When C12H33F12N6NaO12Si2 in P-1, no. 2 is calculated with r²SCAN+rVV10, the effective mass of electrons in the layer plane is 5.7 m_0, the electron density-of-states effective mass is 7.0 m_0, the CB effective density of states at 300 K is 4.7e+20 cm^-3, the spacing of the two lowest CBs is 0.22 eV, the hole density-of-states effective mass is 23 m_0 and the valence-band effective DOS at 300 K is 2.7e+21 cm^-3.
We ran r²SCAN+rVV10 on C10H14Cu2I2N4Se2 in P21/c, no. 14 and found that its effective mass of electrons in the layer plane is 3.1 m_0, its electron density-of-states effective mass is 4.6 m_0, its CB effective density of states at 300 K is 2.5e+20 cm^-3, its spacing of the two lowest CBs is 0.00 eV, its hole mass is 8.5 m_0 and its in-plane hole mass is 5.8 m_0.
When C14H8N6Ni2 in C2/c is calculated with r²SCAN+rVV10, the effective mass of electrons in the layer plane is 2.4 m_0, the electron density-of-states effective mass is 2.6 m_0, the CB effective density of states at 300 K is 1.1e+20 cm^-3, the energy separation to the next conduction band of the same spin is 0.05 eV, the ΔE from CBM to opposite-spin CBM is 0.04 eV and the hole mass is 39 m_0.
When MnN2Cl2 in C2/m, no. 12 is calculated with r²SCAN+rVV10, the effective mass of electrons in the layer plane is 4.4 m_0, the electron density-of-states effective mass is 13 m_0, the CB effective density of states at 300 K is 1.2e+21 cm^-3, the energy separation to the next conduction band of the same spin is 0.00 eV, the hole mass is 3.8 m_0 and the in-plane hole mass is 2.6 m_0.
We ran r²SCAN+rVV10 on C3H4KN7O in P21, no. 4 and found that its effective mass of electrons in the layer plane is 6.2 m_0, its electron density-of-states effective mass is 5.2 m_0, its CB effective density of states at 300 K is 2.9e+20 cm^-3, its spacing of the two lowest CBs is 0.00 eV, its hole mass is 7.0 m_0 and its in-plane hole mass is 10 m_0.
When C6H8CdClO3P in C2/c, no. 15 is calculated with r²SCAN+rVV10, the effective mass of electrons in the layer plane is 1.7 m_0, the electron density-of-states effective mass is 2.9 m_0, the CB effective density of states at 300 K is 1.2e+20 cm^-3, the spacing of the two lowest CBs is 0.00 eV, the hole mass is 9.2 m_0 and the in-plane hole mass is 6.2 m_0.
When Cs2ThBr8 in C2/m, no. 12 is calculated with r²SCAN+rVV10, the effective mass of electrons in the layer plane is 7.3 m_0, the electron density-of-states effective mass is 13 m_0, the CB effective density of states at 300 K is 1.2e+21 cm^-3, the spacing of the two lowest CBs is 1.49 eV, the hole mass is 2.5 m_0 and the in-plane hole mass is 17 m_0.
When PdSnS4 in C2/m, no. 12 is calculated with r²SCAN+rVV10, the effective mass of electrons in the layer plane is 0.61 m_0, the electron density-of-states effective mass is 2.3 m_0, the CB effective density of states at 300 K is 8.8e+19 cm^-3, the spacing of the two lowest CBs is 0.52 eV, the hole mass is 0.70 m_0 and the in-plane hole mass is 1.7 m_0.